interstitial H near the a-SiO2/a-InGaZnO4 interface (model 2), z = 0.6 Å into a-InGaZnO4 (z = 0 at interface 1), nearest bonded atoms 1 O at q = +1, 1 In and 1 Zn at q = -1 by r2SCAN (remark: one site in one model; one charge is only metastable; the glass itself may hold the carrier; includes a wider rearrangement of the stack; the same calculation in HSE06 missed its lab check) => +1/-1 CTL referenced to the VBM of amorphous InGaZnO4 2.33 eV
AlN(10-10), with one NH2 on each top Al and one H on each top N, reaction N-AlMeCl* + H → N-AlCl(CH2)* + H2 (hydrogen abstraction by a radical; following N-H* + AlMe2Cl → N-AlMeCl* + CH4; the grafted Al is bonded to one N and one NH2 of the surface), 0.93 nm² cell by r2SCAN+rVV10 (remark: no other adsorption site was searched) => ΔZPE of adsorption prior to reaction 0.07 eV
surface reaction MoO(NH2)Cl3(ads) → MoO(NH)Cl3(ads) + H(ads) on the Mo/N-terminated (001) plane of β-Mo2N by optB88-vdW//rev-vdW-DF2 (remark: this method puts whole depositions too far uphill) => surface reaction energy ΔE, each adsorbate in its own cell 0.29 eV
gaseous ethylene glycol, O atom (bonded to H and C; O-C 1.42 Å), isolated gas-phase molecule by r2SCAN on r2SCAN+rVV10 geometries => atoms-in-molecules (AIM) charge on O in the ground state -1.18 e, O Bader charge (core-hole state, incl. hole charge) -0.70 e
gaseous ZrCp2⁻, anion of: bis(cyclopentadienyl)zirconium by ωB97M-V//ωB97X-D3(BJ) => spin multiplicity of the lowest electronic state 4
bare Rh(111) slab, Cl atom (bonded to 3 Rh of the surface) of reacted ClF3 (split into Cl (on Rh) and 3 × F (on Rh)), 1.01 nm⁻² coverage by RPBE ΔSCF on r2SCAN+rVV10 geometries (remark: its lab check passed, but had no case like this; other products may be lower) => Cl 2p3/2 core-level binding energy relative to E_F (calibrated against one experimental peak) 198.67 eV
amorphous Ru65B35, melt-quenched, atoms at rest by r2SCAN + Kubo-Greenwood on PBEsol geometries (remark: this method missed its lab check on glasses; a learned potential made the glass) => residual resistivity ρ_0 124 μΩ·cm
gaseous GeH3Cl⁻, doublet, anion of: chlorogermane by ωB97X-D3(BJ) => largest hydrogen–germanium–hydrogen bond angle 105 °
gas-phase dissociative electron attachment e⁻ + GeH2Me2 → GeH2Me + CH3⁻ by PBE0-D3(BJ)//ωB97X-D3(BJ) (remark: not checked against measurements) => 0 K thermochemical threshold energy 3.35 eV
gas-phase reaction P(NH2)3 → P(NH2)2 + NH2 by a collision-limit estimate on PBE0-D3(BJ) (remark: not checked against measurements) => upper-limit estimate of log10(k_∞ / s⁻¹) at T = 200 °C -17.9, upper-limit estimate of log10(k_∞ / s⁻¹) at T = 300 °C -11.5, upper-limit estimate of log10(k_∞ / s⁻¹) at T = 400 °C -7.0
gaseous Ti(NMe2)2(OH)2, name: bis(dimethylamido)dihydroxotitanium by ωB97M-V without VV10//ωB97X-D3(BJ) => net dipole moment 1.06 D
4H-SiC, interstitial hydrogen (H_i), spin magnetic moments of 1 and 0 μB in charge states 0 and -1, respectively, metastable in charge state -1 by HSE06 (remark: one charge is never the lowest (negative U); such barriers missed their lab check, and real ones can be far lower) => classical activation energy for electron capture at charge 0, from the CC diagram 0.60 eV, nonradiative electron capture barrier in the Marcus approximation, charge state 0 before capture 0.55 eV, classical barrier to hole trapping by the defect in charge state -1, from configuration-coordinate curves 0.21 eV, activation barrier for capture of a hole at charge -1, Marcus model 0.11 eV
aqueous [MoOF4(H2O)], octahedral, singlet by B3LYP-D4/C-PCM with 12 explicit outer waters => average bond distance r(Mo–F) 1.876 Å, average Mo–O(oxo) bond length 1.665 Å, mean Mo–O(H2O) bond length 2.218 Å, no. of H-bonds donated to outer H₂O 2, number of hydrogen bonds accepted from outer-sphere water molecules 3
cyclic adsorbate cyclo[CH2CH2CH2CH2CH2] on a Mo(321) slab by r2SCAN+rVV10//rev-vdW-DF2 (remark: the same calculation in rev-vdW-DF2 missed its lab check on binding energies) => adsorption free energy in the harmonic approximation at 200 °C and 10 Pa 0.40 eV, adsorption free energy in the harmonic approximation at 300 °C and 10 Pa 0.65 eV, adsorption free energy in the harmonic approximation at 400 °C and 10 Pa 0.90 eV
AsH3 on OH/H-terminated Si(100)-(2×1), one of each per dimer, with the OH groups all on one side of the dimer row, molecularly adsorbed at 0.85 per nm² by ωB97M-V//r2SCAN+rVV10 (remark: not checked against measurements) => adsorption energy E_ads (negative = exothermic) -0.28 eV
gas-phase reaction Al(OMe)3 + H2O → Al(OH)(OMe)2 + MeOH by r2SCAN-D4//PBE0-D3(BJ) (remark: not checked against measurements) => reaction enthalpy at 298 K -2.8 kJ/mol
the gas-phase dissociation PdI → Pd + I by r2SCAN-D4//ωB97X-D3(BJ) (remark: not checked against measurements; includes a large, rough spin-orbit shift) => 0 K bond dissociation energy 2.42 eV
oxygen vacancy near the a-Al2O3/a-InGa3Zn2O8 interface, 6.7 Å into the amorphous InGa3Zn2O8 from interface 2, total charge 0, reaction: the O vacancy + H2 → 2 H on its cations by HISS + transition-state theory with a kT/h prefactor (remark: one path at one site in one model; not checked against measurements) => lg(k_f/s⁻¹), ZPE-corrected, at 125 °C -1.9, lg(k_f/s⁻¹), ZPE-corrected, at 400 °C 4.4, base-10 logarithm of the reverse rate constant (s⁻¹) including zero-point energy at 125 °C 2.0, base-10 logarithm of the reverse rate constant (s⁻¹) including zero-point energy at 400 °C 6.7
WC-type NbN (P-6m2, hexagonal), geometry optimized at the r²SCAN level by HSE06 + Boltzmann transport with a constant mean free path (remark: the same calculation in r2SCAN missed its lab check; its Fermi surface is small, so slight doping could change this greatly) => apparent carrier concentration from the magnitude of the mean Hall coefficient at 295 K 0.0793 ×10²² cm⁻³, Hall mobility μ_H at 295 K per nanometer of mean free path 3.37 cm² V⁻¹ s⁻¹
corundum-type Ga2O3, zirconium substitutional on gallium (Zr_Ga), defects of charge +1, no scattering by free electrons or holes, mean over crystal directions by PBEsol (partly with r2SCAN force constants) + T-matrix and Boltzmann transport (remark: the same calculation in r2SCAN missed its lab check on dopants that give free carriers; the defect's scattering is probably a little low) => lattice heat conductivity for 1 × 10¹⁷ defects per cubic centimetre at 300 K 15.2 W/mK, lattice component of the thermal conductivity at 300 K with 1 × 10¹⁸ defects per cm³ 15.2 W/mK, k_L (300 K, defect conc. 1e19 cm⁻³) 15.1 W/mK, lattice thermal conductivity (LTC) with 1 × 10^20 defects/cm^3 at T = 300 K 14.1 W/mK, lattice thermal conductivity at 300 K for a defect concentration of 1 × 10²¹ cm⁻³ 10.1 W/mK
pre-reaction complex for the gas-phase abstraction reaction NbBr5 + CH3 → NbBr4 + CH3Br, doublet spin state by ωB97X-D3(BJ) => entropy difference ΔS vs. free reactants (298 K, 1 bar) -119.6 J/(mol K), length of the additional Nb-C bond between the two reactants 2.86 Å, Mayer bond order (MBO) of the additional Nb–C bond linking the reactants 0.39, sum of Hirshfeld atomic charges Σq over the fragment from reactant 1 -0.09 e, spin density summed over the first reactant's atoms 0.23
diamond (111) slab with every top-layer C capped by a single H, band of the antisymmetric deformation of CH3 bonded to Si (6 modes per cell) at the reacting site after the step C-H* + SiMe3(NMe2) → C-SiMe3* + HNMe2, 0.9 nm² per periodic cell by PBEsol (remark: not checked against measurements; the product may have lower forms; rough, from few k-points) => IR band intensity per simulation cell (sum over both field directions parallel to the surface) 9.2 km/mol
zinc blende GaAs, vacancy-vacancy pair (V_As–V_Ga), charge -2, atom: Ga with 4 As at 2.41 to 2.48 Å, 3.9 Å from the defect by PBEsol ΔSCF on r2SCAN geometries (remark: such values missed their lab check, which had only other elements; one k-point can split like atoms by about 0.3 eV; less sure, as charge may have moved towards the hole) => Ga 2p core-level shift (CLS) referenced to the ideal bulk crystal -0.65 eV
amorphous InGaZnO_x (In/Ga/Zn molar ratio 10/1/1), In atom (with a share of the trapped electrons; neighbours O at 2.12, 2.16, 2.16 and 2.16 Å; nearest metal Ga at 2.81 Å; 5.45 Å from the defect) at interstitial H (charge -1; as a hydroxyl; nearest metals In at 2.6 Å, Ga at 2.7 Å, In at 2.7 Å, In at 2.7 Å and In at 2.8 Å) by HSE06 ΔSCF on r2SCAN geometries (remark: not checked against measurements; a learned potential made the glass; it may ionize in a larger cell; metals trap two of the electrons, and in HSE06 such forms are almost never as stable as charge +1; without the cell's charged background, about 0.2 eV higher per unit of positive charge) => In 3d core-level binding energy shift relative to the In average in the defect-free film -0.37 eV